DFT results

formula, symmetry, system, method, DOS within ~0.2 eV of EF [states/eV per atom], spin polarisation near the Fermi level [%], largest on-site spin moment [μ_B]
SmSnO, "P4/nmm, No. 129", on the lattice of LuSnO, r2SCAN meta-GGA, 1.027, 70.77, 5.012